According to B2GP-PLYP-D3(BJ)//ωB97X-D3(BJ), the gas-phase dissociative electron attachment e⁻ + RuCpH(CO) → RuH(CO)⁻ + Cp (remark: not checked against measurements; a ground state's spin is unsure; spin-contaminated) has a 0 K thermochemical threshold energy of 2.99 eV.
According to PBE0-D3(BJ)//ωB97X-D3(BJ), cleavage of the InCl2–AsH3 bond in gas-phase InCl2(AsH3) (remark: not checked against measurements) has a dissociation energy at 0 K of 0.38 eV.
At the ωB97M-V/SMD//B3LYP-D4 level, the second intermediate in the aqueous cleavage of the Ti-N bond of Ti(OH)3-NHTi(OH)3 (a cluster model of the oxidised surface of a nitride of Ti) by HF2⁻ (3 further explicit waters, etchant at 1 mol/L, a path on which the metal first binds the new group; at this point: with the bond whole and a new group other than water on the metal) shows a Wiberg bond index (WBI) for the Ti-N bond to the departing group of 0.44, an IAO charge on the central Ti atom of 1.45 e and an intrinsic atomic orbital (IAO) charge of the departing nitrogen of -0.96 e.
According to LAK on r2SCAN geometries, a Zn atom (bonded to 5 O at 1.94 to 2.18 Å) in low-density non-crystalline InGaZnO4 (mass density 5.53 g/cm³) (quenched, defect-free, sample ID 5) (remark: such values missed their lab check; a learned potential made the glass; the sign means little, as η is near 1) has a zinc-67 quadrupolar coupling C_Q of -19.0 MHz.
At the PBE0-D3(BJ)//ωB97X-D3(BJ) level, the gas-phase dissociation SbCl2(NHMe) → SbCl(NHMe) + Cl (remark: not checked against measurements) shows a dissociation energy at 0 K of 3.49 eV.
According to r2SCAN-D4//ωB97X-D3(BJ), gaseous Mo(iPrCp) (name: (isopropylcyclopentadienyl)molybdenum) (remark: not checked against measurements) has an IP_ad (cation rearranges during geometry optimization) of 5.62 eV, a vertical electron affinity of 0.89 eV, an adiabatic EA of 1.07 eV and an anion VDE of 1.21 eV.
According to r2SCAN with HSE06 band edges, Sb on P's site in zinc-blende BP [F-43m] (with the pure elements as reservoirs) (remark: not checked against measurements) has a formation energy with the Fermi level at midgap of 2.69 eV and a thermodynamically stable charge state at E_F = E_VBM + E_g/2 of 0.00 e.
According to transition-state theory on HSE06-D3(BJ)//r2SCAN+rVV10, tetrakis(dimethylamido)hafnium adsorbed on a full inhibitor layer of chlorotrimethylsilane (bound by SiMe3Cl + H* → SiC3H9* + HCl; 2.5 per nm²) on a-HfO2 (6.7 OH/nm²) (1.19 nm² periodic slab, gas held at 10 Pa) (remark: not checked against measurements; one patch of a glass that a learned potential made; with estimated vibrations) has a log10 θ_eq of the intact molecule at 250 °C, neglecting reactions of -6.2.
According to GGA-PBEsol, the [01-1]-oriented step edge, as found on vicinal surfaces inclined toward (111), on the (211) face of cubic Mo [Im-3m] (unreconstructed monolayer-high step modeled by a (855) vicinal slab with 11.7 Å terraces, at the Mo site having 13 neighbors within a radius of 3.25 Å) has an atomic shift from the bulk-truncated position perpendicular to the vicinal plane (positive toward the vacuum) of 0.09 angstrom, an average change from bulk in the lengths of bonds to neighboring atoms of -0.8 % and an occupied d-band center relative to the Fermi level of -2.66 eV.
According to harmonic transition-state theory on RPBE//rev-vdW-DF2, the reaction Co(CH2CHCH2)(CO)3* → Co(CO)3* + CH2CHCH2* on Al/Co-terminated CoAl(110) (remark: the program warned about an electronic state) has a common logarithm of the rate constant of the back reaction in s⁻¹ per site, at 300 °C and unit coverages of -13.4 and a log10 of the fraction of gas-phase collisions with the surface that lead to reaction at 300 °C of -14.1.
According to scalar-relativistic r2SCAN, the C–Ru pair (neutral atoms, isolated) (CM-frame energies, classical scattering off the repulsive wall of the lowest electronic state found) (remark: not checked against measurements) has a σ_m at 100 eV of 2.30 Å², a σ_m at 300 eV of 1.43 Å², a σ_m at 1000 eV of 0.686 Å² and a σ_m at 3000 eV of 0.302 Å².
At the rev-vdW-DF2//r2SCAN+rVV10 level, the etch step (*O)2SiF2 + HF(g) + HF(g) → (*O)SiF3 + *OH + HF(g) (HF breaking the Si-O back bond, with a second HF as the proton's relay; once the site has reacted with 1 HF) on (101) surface of α-cristobalite SiO2 with 4.9 fluorine atoms per square nanometer (cell area 1.63 nm²) (remark: not checked against measurements; a better way to the gas may need less) shows an E_des of the gaseous product of 0.24 eV.
According to r2SCAN-D4//ωB97X-D3(BJ), the gas-phase reaction e + MoOClBr → MoOCl + Br⁺ + 2e (remark: not checked against measurements) has a 0 K thermochemical threshold energy of 15.68 eV.
At the r2SCAN-D4//ωB97X-D3(BJ) level, the gas-phase dissociative ionization e⁻ + SeMeCl → SeMe⁺ + Cl + 2 e⁻ (remark: not checked against measurements) shows a 0 K thermochemical threshold energy of 11.45 eV.
According to HSE, a Sb-for-N substitution in beta-Si3N4 (N sublattice position coordinated by 3 Si atoms, mean separation 1.74 Å, total spin magnetization 1 μB (charge state -1), 0 μB (charge state -2), metastable state of the -2 defect) (remark: it has rearranged away from the named sites; one charge is never the lowest (negative U); such energies were too low in their lab check) has an E_abs for electron photoemission to the conduction band from q = -2 (vertical) of 2.81 eV and a vertical emission energy for recombination of a valence band hole with the defect in charge state -2 of 2.96 eV.
At the scalar-relativistic r2SCAN level, the Ca–V pair (neutral atoms, isolated) (energetically most favorable electronic state identified) shows a HOMO eigenvalue at an interatomic distance of 1.8 Å of -3.54 eV, a HOMO eigenvalue at an interatomic distance of 2 Å of -3.40 eV, a HOMO eigenvalue at an interatomic distance of 2.2 Å of -3.11 eV and a HOMO eigenvalue at an interatomic distance of 2.4 Å of -2.84 eV.
At the r²SCAN level, an In atom (bonded to 6 O; 2.89 Å from the defect) at interstitial H (charge -1; as H on metal; nearest metals In at 1.8 Å, In at 1.9 Å, In at 2.8 Å, In at 2.9 Å and In at 3.5 Å) in amorphous In2O3 (remark: such values missed their lab check, which had only other elements; a learned potential made the glass; usually not the lowest form at this charge) shows a ¹¹⁵In quadrupolar coupling constant C_Q of 174 MHz and an asymmetry parameter of the nuclear quadrupole interaction of 0.62.
At the r2SCAN-D4//ωB97X-D3(BJ) level, the gas-phase ion-pair formation e⁻ + HfF4(PMe3) → HfF4⁻ + PMe3⁺ + e⁻ (remark: not checked against measurements) shows a 0 K thermochemical threshold energy of 8.01 eV.
According to r2SCAN+rVV10, the reaction SiH2* → Si* + H2(g) (elimination from an adsorbed fragment; the group's H leaves with one of its own H atoms) bridging the two atoms of one dimer (Ge and Ge) on otherwise H-terminated 1 ML Ge on Si(001)-(2×1) (2.36 nm² supercell) has a d(H–H) at the TS (bond formed) of 0.95 angstrom, a R(Si-H) in the transition-state geometry, shorter of the two bonds broken of 1.66 angstrom, a TS bond length of the longer of the two Si–H bonds that are cleaved of 1.72 angstrom and a lower limit of the transition-state imaginary frequency of 363 cm^-1.
According to GGA-PBEsol, a cluster of 2 Zn atoms on the bare (0001) surface of α-Al2O3 (adsorbed without reacting with the surface) (remark: the same calculation in r2SCAN+rVV10 missed its lab check; may include a change of the surface itself; a much lower form may have been missed) has an energy of the heaped or upright form less the flat-lying form of 1.70 eV.
According to HSE, a Cu-for-Hf substitution in monoclinic HfZrO4 [Pc] (polar orthorhombic phase, Hf and Zr in alternate (001) planes, charge +1, spin 2, about C1 symmetry, nucleus: Cu with 6 O at 1.94 to 2.22 Å, part of the defect and with the most spin) (remark: not checked against measurements; this charge is never the stable one; a lower, rearranged state exists) has a C_Q(⁶³Cu) of -8.89 MHz and a nuclear quadrupole coupling asymmetry η of 0.24.
According to RPBE//rev-vdW-DF2, cyclo[C(C)CHCHCHCH]_ad + O_ad → cyclo[C(C)CCHCHCH]_ad + OH_ad on the (111) surface of Rh (remark: not checked against measurements) has a reaction energy with each species adsorbed separately of 0.74 eV.
According to HSE06 on r2SCAN geometries, an In atom (bonded to 5 O; 3.66 Å from the defect) at an O vacancy holding two H (charge +2; as one H on metal and a hydroxyl; the missing O was bonded to 3 In; nearest metals In at 2.0 Å, In at 2.3 Å, In at 2.6 Å, In at 2.9 Å and In at 3.3 Å) in amorphous 5:1:6 indium-gallium-zinc oxide (remark: such values missed their lab check, which had only other elements; a learned potential made the glass) has a ¹¹⁵In quadrupolar coupling constant C_Q of -237 MHz.
According to PBEsol + defect scattering theory, P on Co's site in CoSi2 [Fm-3m] (remark: not checked against measurements) has a residual resistivity per atomic percent in the dilute limit of 9.94 μΩ cm per at.%.